Computed values

We ran G0W0 with the Bethe-Salpeter equation (from r2SCAN) on BaBS3 (P21/c, monoclinic) (remark: estimated for the indirect exciton, with the direct one at 3.30 eV) and found that its calculated optical gap by G0W0 and the Bethe-Salpeter equation is 3.20 eV.
We ran DFT (r2SCAN) on a Ti6Si2B(11-21) slab (P-62m, hexagonal) and found that its surface energy is 2.35 J/m².
When Pd2SbTe (P-6m2, hexagonal) is calculated with r2SCAN, from the Fermi surface, the mean plasma frequency is 5.53 eV.
When Ti4ZnBi2 (I4/mcm, tetragonal) (wavelength: 555, thickness: 200) is calculated with DFT (PBEsol), the least plasma energy over polarisations is 1.88 eV, the ratio of the second-greatest to the greatest of the three principal plasma energies is 0.80, the reflectance at 555 nm is 46 %, the plasmonic quality −ε1/ε2 at 555 nm is 0.00, the lightness L* is 74.1 and the redness a* is -1.
When Lu6WO12 (R-3, rhombohedral) is calculated with DFT (r2SCAN), the electronic permittivity by r2SCAN is 4.39.
When YBiTe3 (R3m, rhombohedral) is calculated with r2SCAN+rVV10, the formation energy is -0.95 eV per atom.
When antiperovskite Sr3SnO (Pm-3m, cubic) is calculated with DFT (r2SCAN), the calculated band gap is 0.00 eV.
When cubic spinel zinc gallate is calculated with DD-RSH-CAM with spin-orbit coupling, the calculated excess of the least direct gap over the band gap by DD-RSH-CAM is 0.18 eV.